Computed values

Within r2SCAN, Cl trapped at a vacancy of Al in Mo3Al (Pm-3n) (remark: not checked against measurements) is found to have a log10 of the vacancies per host atom needed to trap half of the Cl (100 °C) of -78.4, a log10 of the vacancies per host atom needed to trap half of the Cl (400 °C) of -44.4 and a log10 of the vacancies per host atom needed to trap half of the Cl (800 °C) of -28.7.

Cl bound to the N vacancy in TaN (#189) was studied in r2SCAN (remark: not checked against measurements; the small cell strains the interstitial, raising its energy), where its log10 of the vacancies per host atom needed to trap half of the Cl (100 °C) equals -48.6, its log10 of the vacancies per host atom needed to trap half of the Cl (400 °C) equals -26.8 and its log10 of the vacancies per host atom needed to trap half of the Cl (800 °C) equals -16.7.